Simulation summary

With MACE-MPA-0+D3(BJ) (machine-learned potential), we obtain for orthorhombic Cs$_{2}$Sn$_{2}$Br$_{3}$I$_{3}$ (Pmmm) an enthalpy of formation of -1.4 eV atom⁻¹.

With PBE, we obtain for LiMn6P4 (R-3m) a largest on-site spin moment of 1.880 μ_B.

With PBEsol, we obtain for HfZr2S6 (P-3m1) a volume of 18 Å3/atom.

Calculations on trigonal Al$_{2}$PAs (P3m1) with SevenNet-0 (machine-learned potential) (remark: without LO-TO splitting) yield a top zone-centre optical mode of 403 cm⁻¹.